Cd8SSe4Te3 (P3m1, no. 156), +1% biaxial strain parallel to (0001)
functional: HSE06
calculated band gap: 0.88 eV